Computed values

When orthorhombic Al-Ni compound Al3Ni (Pnma) (no deviation from stoichiometry) is calculated with RPBE + transition-state theory with r2SCAN vibrations (remark: the same calculation in r2SCAN missed its lab check on diffusion in compounds; leaves out a mechanism that could be faster; a lower path may exist), the diffusion activation energy Q in the c direction at 300 °C for net transport of entire formula units (not tracer diffusion) is 2.33 eV, the log10 of the mass-transport (not tracer) diffusion coefficient of whole formula units in cm²/s at 100 °C along the c axis is -31.6, the log10 of the mass-transport (not tracer) diffusion coefficient of whole formula units in cm²/s at 300 °C along the c axis is -20.6 and the log10 of the mass-transport (not tracer) diffusion coefficient of whole formula units in cm²/s at 400 °C along the c axis is -17.6.
We ran PBEsol + transition-state theory with r2SCAN vibrations on cubic Al-Ca compound Al2Ca (Fd-3m) (Ca-rich by 0.2 at.%) (remark: the same calculation in r2SCAN missed its lab check on diffusion in compounds; a lower path may exist) and found that its local Arrhenius slope −k_B ∂ln D/∂(1/T) at 300 °C for net-transport, non-tracer D of whole formula units is 1.51 eV, its common logarithm of the net-transport formula-unit diffusivity (not a tracer diffusivity) in cm²/s at 100 °C is -24.9, its common logarithm of the net-transport formula-unit diffusivity (not a tracer diffusivity) in cm²/s at 300 °C is -17.8 and its common logarithm of the net-transport formula-unit diffusivity (not a tracer diffusivity) in cm²/s at 400 °C is -15.8.
We ran PBEsol + transition-state theory with r2SCAN vibrations on orthorhombic Ni-Al compound Ni5Al3 (Cmmm) (0.2 at.% off stoichiometry on the Ni-rich side, lattice constants a < b) (remark: the same calculation in r2SCAN missed its lab check on diffusion in compounds; a lower path may exist) and found that its E_a of the formula-unit net-transport diffusivity (not tracer) at 300 °C, ∥ b is 3.38 eV, its log10 of the mass-transport (not tracer) diffusion coefficient of whole formula units in cm²/s at 100 °C along the b axis is -46.4, its log10 of the mass-transport (not tracer) diffusion coefficient of whole formula units in cm²/s at 300 °C along the b axis is -30.5 and its log10 of the mass-transport (not tracer) diffusion coefficient of whole formula units in cm²/s at 400 °C along the b axis is -26.1.
When monoclinic Al-Mo compound Al8Mo3 (C2/m) (0.2 at.% excess Mo, monoclinic angle β = 101°) is calculated with r2SCAN + transition-state theory with r2SCAN vibrations (remark: this method missed its lab check on diffusion in compounds; a lower path may exist), the E_a of the formula-unit net-transport diffusivity (not tracer) at 300 °C, ∥ b is 2.22 eV, the log10 of the mass-transport (not tracer) diffusion coefficient of whole formula units in cm²/s at 100 °C along the b axis is -35.0, the log10 of the mass-transport (not tracer) diffusion coefficient of whole formula units in cm²/s at 300 °C along the b axis is -24.2, the log10 of the mass-transport (not tracer) diffusion coefficient of whole formula units in cm²/s at 400 °C along the b axis is -21.3, the frequency factor of the diffusion coefficient for net transport of entire formula units in the b direction (not tracer diffusion) is 2e-05 cm²/s and the diffusional activation volume, net transport of stoichiometric formula units rather than tracer, b direction is 0.62 atomic volumes.
When tetragonal Ru-Al compound Ru2Al3 (I4/mmm) (Ru-rich by 0.2 at.%) is calculated with PBEsol + transition-state theory with r2SCAN vibrations (remark: the same calculation in r2SCAN missed its lab check on diffusion in compounds; a lower path may exist; uses lower magnetic states in which it wasn't relaxed), the diffusion activation energy Q in the c direction at 300 °C for net transport of entire formula units (not tracer diffusion) is 3.50 eV, the log10 of the mass-transport (not tracer) diffusion coefficient of whole formula units in cm²/s at 100 °C along the c axis is -49.3, the log10 of the mass-transport (not tracer) diffusion coefficient of whole formula units in cm²/s at 300 °C along the c axis is -32.8 and the log10 of the mass-transport (not tracer) diffusion coefficient of whole formula units in cm²/s at 400 °C along the c axis is -28.2.
When trigonal Pt-Al compound Pt2Al3 (P-3m1) (Pt-rich by 0.2 at.%) is calculated with PBEsol + transition-state theory with r2SCAN vibrations (remark: the same calculation in r2SCAN missed its lab check on diffusion in compounds; a lower path may exist), the diffusion activation energy Q in the c direction at 300 °C for net transport of entire formula units (not tracer diffusion) is 3.06 eV, the log10 of the mass-transport (not tracer) diffusion coefficient of whole formula units in cm²/s at 100 °C along the c axis is -43.0, the log10 of the mass-transport (not tracer) diffusion coefficient of whole formula units in cm²/s at 300 °C along the c axis is -29.3 and the log10 of the mass-transport (not tracer) diffusion coefficient of whole formula units in cm²/s at 400 °C along the c axis is -25.3.
We ran PBEsol + transition-state theory with r2SCAN vibrations on trigonal Pd-Al compound Pd2Al3 (P-3m1) (Pd-rich by 0.2 at.%) (remark: the same calculation in r2SCAN missed its lab check on diffusion in compounds; a lower path may exist) and found that its diffusion activation energy Q in the c direction at 300 °C for net transport of entire formula units (not tracer diffusion) is 3.82 eV, its log10 of the mass-transport (not tracer) diffusion coefficient of whole formula units in cm²/s at 100 °C along the c axis is -48.1, its log10 of the mass-transport (not tracer) diffusion coefficient of whole formula units in cm²/s at 300 °C along the c axis is -30.1 and its log10 of the mass-transport (not tracer) diffusion coefficient of whole formula units in cm²/s at 400 °C along the c axis is -25.1.
When YSi (Cmcm) (0.2 at.% excess Y) is calculated with RPBE + transition-state theory with r2SCAN vibrations (remark: the same calculation in r2SCAN missed its lab check on diffusion in compounds; a lower path may exist), the diffusion activation energy Q in the a direction at 300 °C for net transport of entire formula units (not tracer diffusion) is 4.17 eV, the lg(D_∥a/(cm²/s)) for net, non-tracer transport of complete formula units, T = 100 °C is -57.4, the lg(D_∥a/(cm²/s)) for net, non-tracer transport of complete formula units, T = 300 °C is -37.8 and the lg(D_∥a/(cm²/s)) for net, non-tracer transport of complete formula units, T = 400 °C is -32.4.
We ran r2SCAN + transition-state theory with r2SCAN vibrations on tetragonal Os-Al compound Os2Al3 (I4/mmm) (Al-rich by 0.2 at.%) (remark: this method missed its lab check on diffusion in compounds; a lower path may exist; uses lower magnetic states in which it wasn't relaxed) and found that its activation energy for net-transport (non-tracer) diffusion of whole formula units in the basal plane at 300 °C is 3.81 eV, its common logarithm of the basal-plane net-transport diffusivity (not the tracer value) of whole formula units in cm²/s at 100 °C is -53.1, its common logarithm of the basal-plane net-transport diffusivity (not the tracer value) of whole formula units in cm²/s at 300 °C is -35.9, its common logarithm of the basal-plane net-transport diffusivity (not the tracer value) of whole formula units in cm²/s at 400 °C is -30.9, its frequency factor for net diffusion of entire formula units perpendicular to the c axis (not tracer diffusion) is 0.004 cm²/s and its basal-plane activation volume for net diffusive transport of whole formula units (not tracer diffusion) is 0.73 atomic volumes.
We ran r2SCAN + transition-state theory with r2SCAN vibrations on orthorhombic nickel silicide NiSi (Pnma) (Ni-rich by 0.2 at.%) (remark: this method missed its lab check on diffusion in compounds; a lower path may exist) and found that its E_a of the formula-unit net-transport diffusivity (not tracer) at 300 °C, ∥ b is 1.39 eV, its log10 of the mass-transport (not tracer) diffusion coefficient of whole formula units in cm²/s at 100 °C along the b axis is -24.4, its log10 of the mass-transport (not tracer) diffusion coefficient of whole formula units in cm²/s at 300 °C along the b axis is -17.5, its log10 of the mass-transport (not tracer) diffusion coefficient of whole formula units in cm²/s at 400 °C along the b axis is -15.8, its frequency factor of the diffusion coefficient for net transport of entire formula units in the b direction (not tracer diffusion) is 5e-06 cm²/s and its diffusional activation volume, net transport of stoichiometric formula units rather than tracer, b direction is 0.73 atomic volumes.
We ran PBEsol + transition-state theory with r2SCAN vibrations on orthorhombic hafnium silicide HfSi2 (Cmcm) (Si-rich by 0.2 at.%) (remark: the same calculation in r2SCAN missed its lab check on diffusion in compounds; a lower path may exist) and found that its E_a of the formula-unit net-transport diffusivity (not tracer) at 300 °C, ∥ b is 6.49 eV, its log10 of the mass-transport (not tracer) diffusion coefficient of whole formula units in cm²/s at 100 °C along the b axis is -86.7, its log10 of the mass-transport (not tracer) diffusion coefficient of whole formula units in cm²/s at 300 °C along the b axis is -56.1 and its log10 of the mass-transport (not tracer) diffusion coefficient of whole formula units in cm²/s at 400 °C along the b axis is -47.6.
When tetragonal platinum silicide Pt2Si (I4/mmm) (no deviation from stoichiometry) is calculated with PBEsol + transition-state theory with r2SCAN vibrations (remark: the same calculation in r2SCAN missed its lab check on diffusion in compounds; a lower path may exist), the activation energy for net-transport (non-tracer) diffusion of whole formula units in the basal plane at 300 °C is 3.52 eV, the common logarithm of the basal-plane net-transport diffusivity (not the tracer value) of whole formula units in cm²/s at 100 °C is -49.1, the common logarithm of the basal-plane net-transport diffusivity (not the tracer value) of whole formula units in cm²/s at 300 °C is -32.5 and the common logarithm of the basal-plane net-transport diffusivity (not the tracer value) of whole formula units in cm²/s at 400 °C is -27.9.
We ran r2SCAN + transition-state theory with r2SCAN vibrations on LuSi (Cmcm) (0.2 at.% excess Lu) (remark: this method missed its lab check on diffusion in compounds; a lower path may exist) and found that its diffusion activation energy Q in the a direction at 300 °C for net transport of entire formula units (not tracer diffusion) is 4.59 eV, its lg(D_∥a/(cm²/s)) for net, non-tracer transport of complete formula units, T = 100 °C is -63.3, its lg(D_∥a/(cm²/s)) for net, non-tracer transport of complete formula units, T = 300 °C is -41.7, its lg(D_∥a/(cm²/s)) for net, non-tracer transport of complete formula units, T = 400 °C is -35.7, its frequency factor D_0 for net diffusion of complete formula units along [100], not tracer diffusion is 0.05 cm²/s and its activation volume for net-transport (non-tracer) diffusion of whole formula units along the a axis is 1.43 atomic volumes.
When W5Si3 (I4/mcm) (0.2 at.% excess W) is calculated with PBEsol + transition-state theory with r2SCAN vibrations (remark: the same calculation in r2SCAN missed its lab check on diffusion in compounds; leaves out a mechanism that could be faster; a lower path may exist), the diffusion activation energy Q in the c direction at 300 °C for net transport of entire formula units (not tracer diffusion) is 3.60 eV, the log10 of the mass-transport (not tracer) diffusion coefficient of whole formula units in cm²/s at 100 °C along the c axis is -49.1, the log10 of the mass-transport (not tracer) diffusion coefficient of whole formula units in cm²/s at 300 °C along the c axis is -32.1 and the log10 of the mass-transport (not tracer) diffusion coefficient of whole formula units in cm²/s at 400 °C along the c axis is -27.4.
We ran PBEsol + transition-state theory with r2SCAN vibrations on orthorhombic Al-Ti compound Al2Ti (Cmmm) (0.2 at.% off stoichiometry on the Al-rich side, lattice constants a < b) (remark: the same calculation in r2SCAN missed its lab check on diffusion in compounds; may not be converged with the cell's size; a lower path may exist) and found that its E_a of the formula-unit net-transport diffusivity (not tracer) at 300 °C, ∥ b is 3.04 eV, its log10 of the mass-transport (not tracer) diffusion coefficient of whole formula units in cm²/s at 100 °C along the b axis is -44.6, its log10 of the mass-transport (not tracer) diffusion coefficient of whole formula units in cm²/s at 300 °C along the b axis is -30.4 and its log10 of the mass-transport (not tracer) diffusion coefficient of whole formula units in cm²/s at 400 °C along the b axis is -26.4.
When Ni3Si (Pm-3m) (stoichiometric crystal) is calculated with r2SCAN + transition-state theory with r2SCAN vibrations (remark: this method missed its lab check on diffusion in compounds; uses lower magnetic states in which it wasn't relaxed), the local Arrhenius slope −k_B ∂ln D/∂(1/T) at 300 °C for net-transport, non-tracer D of whole formula units is 3.45 eV, the common logarithm of the net-transport formula-unit diffusivity (not a tracer diffusivity) in cm²/s at 100 °C is -45.7, the common logarithm of the net-transport formula-unit diffusivity (not a tracer diffusivity) in cm²/s at 300 °C is -29.4, the common logarithm of the net-transport formula-unit diffusivity (not a tracer diffusivity) in cm²/s at 400 °C is -24.9, the pre-exponential factor of the net-transport (non-tracer) diffusion coefficient of whole formula units is 9 cm²/s and the formula-unit diffusion activation volume for net mass transport, not tracer diffusion is 1.02 atomic volumes.